* gaseous NbO2, name: niobium dioxide: binary-encounter-Bethe (BEB) theory on Hartree-Fock orbitals with an ωB97M-V threshold (remark: not checked against measurements; Hartree-Fock's electronic state may differ from DFT's) peak total electron-impact ionization cross section 7.34 Å², electron energy at the peak of the ionization cross section 84 eV
* gaseous SnCl3(NMe2), name: trichloro(dimethylamido)tin: binary-encounter-Bethe (BEB) theory on Hartree-Fock orbitals with an ωB97M-V threshold (remark: not checked against measurements) peak total electron-impact ionization cross section 19.4 Å², electron energy at the peak of the ionization cross section 73 eV
* gaseous HfF2Cl, name: chlorodifluorohafnium: binary-encounter-Bethe (BEB) theory on Hartree-Fock orbitals with an ωB97M-V threshold (remark: not checked against measurements; Hartree-Fock's electronic state may differ from DFT's) peak total electron-impact ionization cross section 8.48 Å², electron energy at the peak of the ionization cross section 87 eV
* gaseous TeOF3, name: trifluorooxotellurium: binary-encounter-Bethe (BEB) theory on Hartree-Fock orbitals with an ωB97M-V threshold (remark: not checked against measurements) peak total electron-impact ionization cross section 7.17 Å², electron energy at the peak of the ionization cross section 111 eV
* gaseous InOF, name: fluorooxoindium: binary-encounter-Bethe (BEB) theory on Hartree-Fock orbitals with an ωB97M-V threshold (remark: not checked against measurements) peak total electron-impact ionization cross section 6.78 Å², electron energy at the peak of the ionization cross section 96 eV
* gaseous Zn(nPr), name: propylzinc: binary-encounter-Bethe (BEB) theory on Hartree-Fock orbitals with an ωB97M-V threshold (remark: not checked against measurements) peak total electron-impact ionization cross section 11.5 Å², electron energy at the peak of the ionization cross section 72 eV
* gaseous BH2F, name: fluoroborane: binary-encounter-Bethe (BEB) theory on Hartree-Fock orbitals with an ωB97M-V threshold (remark: not checked against measurements) peak total electron-impact ionization cross section 3.35 Å², electron energy at the peak of the ionization cross section 92 eV
* gaseous Zn(NMe2)2, name: bis(dimethylamido)zinc: binary-encounter-Bethe (BEB) theory on Hartree-Fock orbitals with an ωB97M-V threshold (remark: not checked against measurements) peak total electron-impact ionization cross section 18.9 Å², electron energy at the peak of the ionization cross section 78 eV
* gaseous SiF3(OMe), name: trifluoro(methoxy)silane: binary-encounter-Bethe (BEB) theory on Hartree-Fock orbitals with an ωB97M-V threshold (remark: not checked against measurements) peak total electron-impact ionization cross section 8.54 Å², electron energy at the peak of the ionization cross section 108 eV
* gaseous TaF4(OSiMe3), name: tetrafluoro(trimethylsiloxo)tantalum: binary-encounter-Bethe (BEB) theory on Hartree-Fock orbitals with an ωB97M-V threshold (remark: not checked against measurements; Hartree-Fock's electronic state may differ from DFT's) peak total electron-impact ionization cross section 18.6 Å², electron energy at the peak of the ionization cross section 94 eV
* gaseous Mo(PhEt)2, name: bis(ethylbenzene)molybdenum: binary-encounter-Bethe (BEB) theory on Hartree-Fock orbitals with an ωB97M-V threshold (remark: not checked against measurements; Hartree-Fock's electronic state may differ from DFT's) peak total electron-impact ionization cross section 46.1 Å², electron energy at the peak of the ionization cross section 69 eV
* gaseous GaMe(NH3), name: ammine(methyl)gallium: binary-encounter-Bethe (BEB) theory on Hartree-Fock orbitals with an ωB97M-V threshold (remark: not checked against measurements) peak total electron-impact ionization cross section 10.1 Å², electron energy at the peak of the ionization cross section 68 eV
* gaseous CuF, name: copper monofluoride: binary-encounter-Bethe (BEB) theory on Hartree-Fock orbitals with an ωB97M-V threshold (remark: not checked against measurements; its ionization threshold is unsure; Hartree-Fock's electronic state may differ from DFT's) peak total electron-impact ionization cross section 4.48 Å², electron energy at the peak of the ionization cross section 136 eV
* gaseous ZrI4, name: zirconium tetraiodide: binary-encounter-Bethe (BEB) theory on Hartree-Fock orbitals with an ωB97M-V threshold (remark: not checked against measurements; Hartree-Fock's electronic state may differ from DFT's) peak total electron-impact ionization cross section 24.3 Å², electron energy at the peak of the ionization cross section 55 eV
* gaseous MgI2, name: magnesium diiodide: binary-encounter-Bethe (BEB) theory on Hartree-Fock orbitals with an ωB97M-V threshold (remark: not checked against measurements) peak total electron-impact ionization cross section 13.7 Å², electron energy at the peak of the ionization cross section 50 eV
* gaseous GaCl3(PMe3), name: trichloro(trimethylphosphine)gallium: binary-encounter-Bethe (BEB) theory on Hartree-Fock orbitals with an ωB97M-V threshold (remark: not checked against measurements) peak total electron-impact ionization cross section 23.1 Å², electron energy at the peak of the ionization cross section 72 eV
* gaseous FeI3, name: iron triiodide: binary-encounter-Bethe (BEB) theory on Hartree-Fock orbitals with an ωB97M-V threshold (remark: not checked against measurements; Hartree-Fock's electronic state may differ from DFT's) peak total electron-impact ionization cross section 17.6 Å², electron energy at the peak of the ionization cross section 56 eV
* gaseous BEtCl2, name: dichloro(ethyl)borane: binary-encounter-Bethe (BEB) theory on Hartree-Fock orbitals with an ωB97M-V threshold (remark: not checked against measurements) peak total electron-impact ionization cross section 13.2 Å², electron energy at the peak of the ionization cross section 73 eV
* gaseous SnClI3, name: chlorotriiodotin: binary-encounter-Bethe (BEB) theory on Hartree-Fock orbitals with an ωB97M-V threshold (remark: not checked against measurements) peak total electron-impact ionization cross section 21.1 Å², electron energy at the peak of the ionization cross section 57 eV
* gaseous Hf(NH2)2(NMe2), name: diamido(dimethylamido)hafnium: binary-encounter-Bethe (BEB) theory on Hartree-Fock orbitals with an ωB97M-V threshold (remark: not checked against measurements; Hartree-Fock's electronic state may differ from DFT's) peak total electron-impact ionization cross section 18.0 Å², electron energy at the peak of the ionization cross section 72 eV
* gaseous NbH, name: niobium monohydride: binary-encounter-Bethe (BEB) theory on Hartree-Fock orbitals with an ωB97M-V threshold (remark: not checked against measurements; Hartree-Fock's electronic state may differ from DFT's) peak total electron-impact ionization cross section 6.99 Å², electron energy at the peak of the ionization cross section 52 eV
* gaseous PMe3, name: trimethylphosphine: binary-encounter-Bethe (BEB) theory on Hartree-Fock orbitals with an ωB97M-V threshold (remark: not checked against measurements) peak total electron-impact ionization cross section 12.6 Å², electron energy at the peak of the ionization cross section 69 eV
* gaseous AlF(OH), name: fluoro(hydroxo)aluminium: binary-encounter-Bethe (BEB) theory on Hartree-Fock orbitals with an ωB97M-V threshold (remark: not checked against measurements) peak total electron-impact ionization cross section 5.28 Å², electron energy at the peak of the ionization cross section 86 eV
* gaseous SiH2(nPr), name: dihydrido(propyl)silicon: binary-encounter-Bethe (BEB) theory on Hartree-Fock orbitals with an ωB97M-V threshold (remark: not checked against measurements) peak total electron-impact ionization cross section 12.3 Å², electron energy at the peak of the ionization cross section 68 eV
* gaseous Si(nPr), name: propylsilicon: binary-encounter-Bethe (BEB) theory on Hartree-Fock orbitals with an ωB97M-V threshold (remark: not checked against measurements) peak total electron-impact ionization cross section 12.3 Å², electron energy at the peak of the ionization cross section 64 eV
* gaseous Se(SH)2, name: bis(sulfanyl)selenium: binary-encounter-Bethe (BEB) theory on Hartree-Fock orbitals with an ωB97M-V threshold (remark: not checked against measurements) peak total electron-impact ionization cross section 12.1 Å², electron energy at the peak of the ionization cross section 60 eV
* gaseous MgCl(SH), name: chloro(sulfanyl)magnesium: binary-encounter-Bethe (BEB) theory on Hartree-Fock orbitals with an ωB97M-V threshold (remark: not checked against measurements) peak total electron-impact ionization cross section 9.94 Å², electron energy at the peak of the ionization cross section 60 eV
* gaseous SnCl3(SMe), name: trichloro(methanethiolato)tin: binary-encounter-Bethe (BEB) theory on Hartree-Fock orbitals with an ωB97M-V threshold (remark: not checked against measurements) peak total electron-impact ionization cross section 18.2 Å², electron energy at the peak of the ionization cross section 69 eV
* gaseous InMe2(OCH2CF3), name: dimethyl(2,2,2-trifluoroethoxo)indium: binary-encounter-Bethe (BEB) theory on Hartree-Fock orbitals with an ωB97M-V threshold (remark: not checked against measurements) peak total electron-impact ionization cross section 17.2 Å², electron energy at the peak of the ionization cross section 92 eV
* gaseous GaO2, name: gallium dioxide: binary-encounter-Bethe (BEB) theory on Hartree-Fock orbitals with an ωB97M-V threshold (remark: not checked against measurements) peak total electron-impact ionization cross section 5.49 Å², electron energy at the peak of the ionization cross section 96 eV
* gaseous BH(OMe), name: hydrido(methoxo)boron: binary-encounter-Bethe (BEB) theory on Hartree-Fock orbitals with an ωB97M-V threshold (remark: not checked against measurements) peak total electron-impact ionization cross section 6.46 Å², electron energy at the peak of the ionization cross section 78 eV
* gaseous IrCp(chd), name: (1,3-cyclohexadiene)(cyclopentadienyl)iridium: binary-encounter-Bethe (BEB) theory on Hartree-Fock orbitals with an ωB97M-V threshold (remark: not checked against measurements; Hartree-Fock's electronic state may differ from DFT's) peak total electron-impact ionization cross section 31.0 Å², electron energy at the peak of the ionization cross section 74 eV